Calculated properties

[HSE] trigonal GeO6SiSn (P312): calculated direct gap E_g,dir = 4.369 eV, G_H = 145.9 GPa, Hill-averaged Young's modulus = 367.0 GPa, C11 = 481.3 GPa, C12 = 177.1 GPa, C13 = 150.3 GPa
[r2SCAN+rVV10] orthorhombic AuCsTe (Cmcm): calculated direct gap E_g,dir = 2.069 eV
[revPBE0] orthorhombic CaGeMg (Pnma): calculated direct gap E_g,dir = 1.025 eV
[DD-RSH-CAM] trigonal Ba2CaTe3 (P-3m1): calculated direct gap E_g,dir = 3.200 eV